LDA run on SrCoNi2(11-20) surface (space group R-3m), 4.0 Å thick film finished: density of states within about 0.2 eV of the Fermi level = 1.719 states/eV per atom, spin polarisation near the Fermi level = -75.04 %, largest spin moment on one atom = 1.709 μB
optB88-vdW run on BaAg, (010) film, about 10 Å thick, with Cd for the outermost Ag finished: density of states within about 0.2 eV of the Fermi level = 0.868 states/eV per atom
LDA run on Cu2FeSnS4(100) surface (space group I-42m), 8.1 Å thick film (remark: not the ground state) finished: density of states within about 0.2 eV of the Fermi level = 0.678 states/eV per atom, spin polarisation near the Fermi level = -9.27 %, largest spin moment on one atom = 2.790 μB
r2SCAN run on La3Al3Si (space group Imm2), (010) surface, 11.0 Å film finished: density of states within about 0.2 eV of the Fermi level = 0.768 states/eV per atom
MS1 run on Ti3VAl2N2(11-20) surface (space group P3m1), 7.3 Å thick film finished: density of states within about 0.2 eV of the Fermi level = 0.580 states/eV per atom
PBEsol run on Ca2Sn2AsP(110) surface (space group P4mm), 11.8 Å thick film finished: density of states within about 0.2 eV of the Fermi level = 0.285 states/eV per atom
HSE06 run on HgSnBi2, (11-20) film, approximately 9 Å thick, {110} in cubic notation (remark: doubtful) finished: density of states within about 0.2 eV of the Fermi level = 0.511 states/eV per atom
HSE06 run on Zr2Mo3Si4(010) surface (space group P21/c), 10.1 Å thick film finished: density of states within about 0.2 eV of the Fermi level = 0.376 states/eV per atom